{"formula": "3R-MoSSe", "sg": "R3m", "case": "+2% biaxial strain in the (0001) plane, other dimensions held", "xc": "PBE+D3(BJ)", "remark": "doubtful", "electron effective mass m* [m_e]": 0.70}
{"formula": "FeCoNi", "sg": "#44", "case": "uniaxial strain ∥ [010]: +1%", "xc": "PET-OMat-S (machine-learned potential)", "V/N [Å³ per atom]": 11.1}